Simulation summary

Crystal; Symmetry; Case; Method; Shortest O-Co distance [Å]; Distance of O from the nearest ideal Co site (a vacated one) [Å]
Co; P63/mmc; O trapped at a vacancy, ferromagnetic, O next to 5 Co; RPBE; 1.90; 1.49